Computed values

With LDA, we obtain for Sn₃S₂Te in No. 164 (fixed Pb₃S₂Te cell) a lowest optical-branch frequency at the BZ center (negative for an imaginary mode) of -81.60 cm^-1. With r2SCAN+D3(BJ), we obtain for BiBe₂I in No. 156 a lowest optical-branch frequency at the BZ center (negative for an imaginary mode) of 34.69 cm^-1. Calculations on ordered Sn₀.₁₂₅Si₀.₈₇₅ in No. 25 with LDA yield a lowest optical-branch frequency at the BZ center (negative for an imaginary mode) of 82.38 cm^-1. Calculations on WPbO₅ in No. 107 with CHGNet 0.3.0 (machine-learned potential) yield a lowest optical-branch frequency at the BZ center (negative for an imaginary mode) of -108.0 cm^-1. With MACE-MPA-0 (machine-learned potential), we obtain for CaZnRh4O8 in F-43m a lowest optical-branch frequency at the BZ center (negative for an imaginary mode) of 127.8 cm^-1. Calculations on AgFe₃ in No. 221 with GGA-PBEsol yield a lowest optical-branch frequency at the BZ center (negative for an imaginary mode) of 148.0 cm^-1. Calculations on MoTa₂N₃ in No. 174 with MACE-MPA-0 (machine-learned potential) yield a lowest optical-branch frequency at the BZ center (negative for an imaginary mode) of 53.28 cm^-1. Calculations on 4H-Ge in P63/mmc (+1.12% shear strain between [1-100] and [0001]) with PET-OMat-S (machine-learned potential) yield a lowest optical-branch frequency at the BZ center (negative for an imaginary mode) of 47.31 cm^-1. Calculations on LaGa2 in P6/mmm (on the lattice of LaCu2) with GGA-PBEsol yield a lowest optical-branch frequency at the BZ center (negative for an imaginary mode) of 64.94 cm^-1. With GGA-PBE, we obtain for Ga₂NP in No. 115 (ε_[100] = -1.2%, uniaxial) a lowest optical-branch frequency at the BZ center (negative for an imaginary mode) of 126.2 cm^-1. Calculations on ScInO3 in R3c (-4.5% biaxial strain in the (0001) plane) with GGA-PBE yield a lowest optical-branch frequency at the BZ center (negative for an imaginary mode) of 137.8 cm^-1. With Tersoff (force field), we obtain for ordered Ge₀.₇₅Si₀.₂₅ in No. 160 (under biaxial strain of -1.5% in the (0001) plane) a lowest optical-branch frequency at the BZ center (negative for an imaginary mode) of 123.2 cm^-1. Calculations on ordered GaP₀.₅As₀.₅ in No. 115 (fixed In₂PAs cell) with GGA-PBE yield a lowest optical-branch frequency at the BZ center (negative for an imaginary mode) of 90.24 cm^-1. With vdW-DF-C09, we obtain for Sn3SSe2 in P-3m1 (at 1.5 GPa) a lowest optical-branch frequency at the BZ center (negative for an imaginary mode) of 66.86 cm^-1. With MACE-MPA-0 (machine-learned potential), we obtain for Ca2TaSnO6 in P4/mmm a lowest optical-branch frequency at the BZ center (negative for an imaginary mode) of -146.1 cm^-1. With MACE-MPA-0 (machine-learned potential), we obtain for GeSi3 in Pmn21 a lowest optical-branch frequency at the BZ center (negative for an imaginary mode) of 102.3 cm^-1. With GGA-PBEsol, we obtain for NbSi₃C₄ in No. 156 a lowest optical-branch frequency at the BZ center (negative for an imaginary mode) of 68.99 cm^-1. With r²SCAN, we obtain for GaBN₂ in No. 160 (at 5 GPa) a lowest optical-branch frequency at the BZ center (negative for an imaginary mode) of 272.6 cm^-1. With GGA-PBEsol, we obtain for AuLa in No. 63 (at 1 GPa) a lowest optical-branch frequency at the BZ center (negative for an imaginary mode) of 60.38 cm^-1. Calculations on TiSnSr₂O₆ in No. 87 with MACE-MPA-0 (machine-learned potential) yield a lowest optical-branch frequency at the BZ center (negative for an imaginary mode) of -43.58 cm^-1. With Stillinger-Weber (force field), we obtain for CdZnSSe in P3m1 (at 6 GPa) a lowest optical-branch frequency at the BZ center (negative for an imaginary mode) of 95.62 cm^-1. Calculations on t-Te with PBE+D3+SOC yield a lowest optical-branch frequency at the BZ center (negative for an imaginary mode) of 86.47 cm^-1. Calculations on Ni₂CoRu₂Si₁₀ in No. 160 with MACE-MPA-0 (machine-learned potential) yield a lowest optical-branch frequency at the BZ center (negative for an imaginary mode) of 44.84 cm^-1. Calculations on InBAlN₃ in No. 4 with GGA-PBEsol yield a lowest optical-branch frequency at the BZ center (negative for an imaginary mode) of 140.9 cm^-1. With PW91, we obtain for t-HfO₂ a lowest optical-branch frequency at the BZ center (negative for an imaginary mode) of 27.63 cm^-1. With PET-OMAD-S (machine-learned potential), we obtain for Ta2Mo in P-3m1 a lowest optical-branch frequency at the BZ center (negative for an imaginary mode) of 124.7 cm^-1. With rigid-ion Morse (force field), we obtain for TiMgO₃ in No. 12 (remark: doubtful: it relaxed to a cell whose proportions differ from the given one's by over 8%) a lowest optical-branch frequency at the BZ center (negative for an imaginary mode) of 122.1 cm^-1. Calculations on ordered Sr₀.₅Ca₀.₅O in No. 166 with r²SCAN yield a lowest optical-branch frequency at the BZ center (negative for an imaginary mode) of 140.1 cm^-1. With GGA-PBE, we obtain for dolomite-type SrB2SnO6 in R-3 (+3% biaxial strain in the (0001) plane, other dimensions held) a lowest optical-branch frequency at the BZ center (negative for an imaginary mode) of 100.6 cm^-1, a one-third of the trace of the high-frequency dielectric tensor of 3.250, a mean long-wavelength refractive index of 1.803 and a double refraction (n_e − n_o) of -0.190. With MACE-MPA-0 (machine-learned potential), we obtain for GaBP2 in R3m (+1% uniaxial strain along [0001], other dimensions held) a lowest optical-branch frequency at the BZ center (negative for an imaginary mode) of 119.5 cm^-1. Calculations on YNaS₂ in No. 166 with GGA-PBE yield a lowest optical-branch frequency at the BZ center (negative for an imaginary mode) of 119.1 cm^-1. Calculations on Ni₃IrGeSi₃ in No. 6 with PET-OMat-S (machine-learned potential) yield a lowest optical-branch frequency at the BZ center (negative for an imaginary mode) of 107.2 cm^-1.